Simulation summary

Task: estimate the PBE0-D3(BJ)//ωB97X-D3(BJ) result for the polar dissociation of an isolated Sb(CF<sub>3</sub>)<sub>3</sub> molecule to Sb(CF<sub>3</sub>)<sub>2</sub>⁻ and CF<sub>3</sub>⁺ by electron impact (remark: not checked against measurements).
Answer: thermochemical onset at 0 K 8.93 eV

Q: What does PBE0-D3(BJ)//ωB97X-D3(BJ) give for the gas-phase ion-pair formation e⁻ + SnMe3(NHtBu) → SnMe3⁻ + NHtBu⁺ (rearranged) + e⁻ (remark: not checked against measurements)?
A: The thermochemical onset at 0 K is 6.39 eV.

Task: estimate the B2GP-PLYP-D3(BJ)//ωB97X-D3(BJ) result for the gas-phase dissociative ionization e⁻ + phenol → OPh⁺ + H + 2 e⁻ (remark: this method's mean absolute error is over its lab check's limit).
Answer: thermochemical onset at 0 K 12.16 eV

Q: What does r2SCAN-D4//ωB97X-D3(BJ) give for the gas-phase dissociative ionization e⁻ + WF5(NEt2) → WF5 + NEt2⁺ (rearranged) + 2 e⁻ (remark: not checked against measurements)?
A: The thermochemical onset at 0 K is 8.53 eV.

Q: What does r2SCAN-D4//ωB97X-D3(BJ) give for the gas-phase ion-pair formation e⁻ + HfCl(OMe) → Hf(OMe)⁺ + Cl⁻ + e⁻ (remark: not checked against measurements; the spin-orbit correction may lower a closed shell slightly too much)?
A: The thermochemical onset at 0 K is 7.80 eV.

Task: estimate the ωB97M-V//ωB97X-D3(BJ) result for the gas-phase dissociative electron attachment e⁻ + 4-MeC6H4NH2 → C7H8N⁻ (SMILES Cc1ccc([NH])cc1) + H (parent molecule: 4-methylaniline) (remark: not checked against measurements).
Answer: thermochemical onset at 0 K 2.39 eV

Task: estimate the r2SCAN-D4//ωB97X-D3(BJ) result for the gas-phase dissociative ionization e⁻ + Si(nPr) → Si + nPr⁺ (rearranged) + 2 e⁻ (remark: not checked against measurements).
Answer: thermochemical onset at 0 K 9.90 eV

Task: estimate the PBE0-D3(BJ)//ωB97X-D3(BJ) result for the gas-phase dissociative electron attachment e⁻ + NiFCl → NiF + Cl⁻ (remark: not checked against measurements).
Answer: thermochemical onset at 0 K 0.77 eV